DFT results

Rb5RaK4Cu2Sb4 in Cm, middle pair
functional: r2SCAN
remark: doubtful: it includes the strain energy of another functional's geometry
energy of the pair relative to the two isolated defects: 0.031 eV

Sr2Cu7AgAs4 in C2/m, close pair
functional: SOGGA11
remark: doubtful: it includes the strain energy of another functional's geometry
energy of the pair relative to the two isolated defects: 0.014 eV

W15Li in R-3m, widely separated impurity pair
functional: HSE06
remark: doubtful: it includes the strain energy of another functional's geometry
energy of the pair relative to the two isolated defects: 0.048 eV

AuZn4P7 in P1, widely separated impurity pair
functional: PBEsol
remark: doubtful: the reference from which the result counts may be unsound
energy of the pair relative to the two isolated defects: -0.111 eV

Bi6O3GeS5 in Cm, two solute atoms near each other
functional: BEEF-vdW
remark: doubtful: it includes the strain energy of another functional's geometry
energy of the pair relative to the two isolated defects: -1.363 eV

Ti2Cu4Ag4SeS7 in Cm, middle dopant pair
functional: r2SCAN+D3(BJ)-ATM+SOC
remark: doubtful: it includes the strain energy of another functional's geometry
energy of the pair relative to the two isolated defects: -0.024 eV

Mg2Cr2Fe4B7C in Fmmm, close pair
functional: r2SCAN
remark: doubtful: it includes the strain energy of another functional's geometry
energy of the pair relative to the two isolated defects: 0.870 eV

GaCd4P7 in P1, middle dopant pair
functional: PET-OMAD-S (machine-learned potential)
energy of the pair relative to the two isolated defects: -0.053 eV

Pt3Cs6CP5 in P1, widely separated impurity pair
functional: PET-OMat-S (machine-learned potential)
energy of the pair relative to the two isolated defects: -0.002 eV

V9Zn2Si16 in C2, middle pair
functional: HSE06
remark: doubtful: it includes the strain energy of another functional's geometry
energy of the pair relative to the two isolated defects: 0.097 eV

Al6Ga9P3As10Te2 in P1, widely separated impurity pair
functional: PBEsol+D3(BJ)
remark: doubtful: it includes the strain energy of another functional's geometry
energy of the pair relative to the two isolated defects: -0.025 eV

In6ZrY9 in P1, middle dopant pair
functional: PET-OMat-S (machine-learned potential)
energy of the pair relative to the two isolated defects: 0.608 eV

Mg2Ac4Ni2O11N in Pm, far pair
functional: CAM-B3LYP
remark: doubtful: it includes the strain energy of another functional's geometry
energy of the pair relative to the two isolated defects: -2.018 eV

Pd25Zn2Ta9 in Cm, two solute atoms near each other
functional: HSE06
remark: doubtful: it includes the strain energy of another functional's geometry
energy of the pair relative to the two isolated defects: 0.475 eV

Pb25Na2Se27 in R3m, widely separated impurity pair
functional: GFN1-xTB (tight binding)
energy of the pair relative to the two isolated defects: 1.047 eV

WCo6Mn6Ge5 in P-62m, widely separated impurity pair
functional: AM05
remark: doubtful: it includes the strain energy of another functional's geometry
energy of the pair relative to the two isolated defects: 0.231 eV